Simulation summary

When the Au2La(110) surface (space group Imma, orthorhombic) (9.8 Å film) is calculated with MS-PBEl, the work function Φ is 3.24 eV.

When the C2NY6(010) surface (space group C2/m, monoclinic) (7.1 Å film) is calculated with DFT-LDA, the work function Φ is 2.11 eV.

When a (101) film of Ag2Mg3Rh (about 9 Å thick (on the ordered crystal's own axes), with Cd for the outermost Ag) is calculated with hybrid DFT (HSE06) (remark: doubtful), the work function Φ is 3.55 eV.

We ran LDA+SOC on a (100) film of ScTe4 (about 13 Å thick, with Se for the outermost Te) and found that its work function Φ is 5.38 eV.

When the AgRh2Sc3(110) surface (space group P4/mmm, tetragonal) (4.5 Å film) is calculated with DFT (PBEsol), the work function Φ is 3.62 eV.

We ran WC on a (100) film of SrPdAl3 (about 13 Å thick, with Sn for the outermost Al) and found that its work function Φ is 3.59 eV.

When the (001) surface of LaZnGa3 (space group P21/m) (5.7 Å film) is calculated with hybrid DFT (HSE06) (remark: doubtful), the work function Φ is 3.63 eV.

When the GaLa2Ni2(010) surface (space group C2/c, monoclinic) (8.2 Å film) is calculated with vdW-DF-C09, the work function Φ is 2.51 eV.

We ran DFT (PBEsol) on the CaPd2Sn(010) surface (space group Pmmn, orthorhombic) (10.2 Å film) and found that its work function Φ is 4.02 eV.

We ran DFT-LDA on the CrKO6Os(11-20) surface (space group P312, trigonal) (10.2 Å film) (remark: not the ground state; doubtful) and found that its work function Φ is 5.59 eV.

We ran hybrid DFT (HSE06) on the Ag8AuPt2(100) surface (space group C2/m, monoclinic) (7.0 Å film) and found that its work function Φ is 4.93 eV.

When the (100) surface of SrTiIr (space group P4/nmm) (8.6 Å film) is calculated with SCAN+rVV10, the work function Φ is 3.09 eV.

When a (10-10) film of CuRh3Ti2 (about 7 Å thick ({211} on the underlying cubic axes), with Mn for the outermost Cu) is calculated with hybrid DFT (HSE06), the work function Φ is 3.78 eV.

When the FeZr3(110) surface (space group P4/mmm, tetragonal) (6.8 Å film) is calculated with hybrid DFT (HSE06) (remark: doubtful), the work function Φ is 3.90 eV.

We ran DFT (PBEsol) on the D019 Ir3W(10-10) surface (14.3 Å film) and found that its work function Φ is 5.13 eV.

We ran v2-sregTM on the (101) surface of Zr5Ag (space group P4/mmm) (6.1 Å film) and found that its work function Φ is 3.56 eV.

We ran DFT (PBEsol) on the (100) surface of V5Al2 (space group C2/m) (4.6 Å film) and found that its work function Φ is 3.87 eV.

When the Ge2MnRhSr(100) surface (space group I-4m2, tetragonal) (6.2 Å film) is calculated with hybrid DFT (HSE06), the work function Φ is 3.66 eV.

We ran DFT (r2SCAN) on the (010) surface of Zr2TiN (space group Immm) (8.1 Å film) and found that its work function Φ is 3.26 eV.

We ran DFT (PBEsol) on the IrLa2MgO6(010) surface (space group P21/c, monoclinic) (8.4 Å film) and found that its work function Φ is 4.56 eV.

When the (001) surface of Pd3PtGe2 (space group C2/c) (3.8 Å film) is calculated with DFT (r2SCAN), the work function Φ is 4.75 eV.

When a (110) film of IrYb (about 12 Å thick, with Ag for the outermost Ir) is calculated with MS-B86bl, the work function Φ is 3.15 eV.

We ran DFT (r2SCAN) on the NbPd2(010) surface (space group Immm, orthorhombic) (7.8 Å film) and found that its work function Φ is 4.35 eV.

We ran DFT (r2SCAN) on the CHf2Zn(10-10) surface (space group P63/mmc, hexagonal) (14.0 Å film) and found that its work function Φ is 3.88 eV.

When the AgBa2O4(001) surface (space group I4/mmm, tetragonal) (12.9 Å film) is calculated with hybrid DFT (HSE06), the work function Φ is 3.67 eV.

We ran rMS-RPBEl on the B11 AgTi(101) surface (space group P4/nmm, tetragonal) (10.8 Å film) and found that its work function Φ is 3.91 eV.

Experiment gives Ag (Fm-3m) a work function of 4.7 eV (photoelectric). We ran DFT (r2SCAN) on the 4H-silver(10-11) surface (space group P63/mmc, hexagonal) (11.4 Å film) and found that its work function Φ is 4.32 eV.

We ran hybrid DFT (HSE06) on the Al2Cu5Si(100) surface (space group I4/mmm, tetragonal) (7.5 Å film) (remark: doubtful: the cells may differ in a second way, such as a distortion that only some of them made, so their differences needn't come from the stated change) and found that its work function Φ is 4.21 eV.

We ran DFT (PBEsol) on the AlFeNi4(100) surface (space group C2/m, monoclinic) (3.8 Å film) and found that its work function Φ is 4.56 eV.

We ran DFT (PBEsol) on the fluorite-type PtSn2(110) surface (11.4 Å film) and found that its work function Φ is 4.53 eV.

When the AgAu2Mg2(100) surface (space group P4/mbm, tetragonal) (11.2 Å film) is calculated with PBEsol+D3(BJ), the work function Φ is 4.03 eV.

When the (100) surface of BaMg5Pt2 (space group Immm) (10.8 Å film) is calculated with HISS, the work function Φ is 3.26 eV.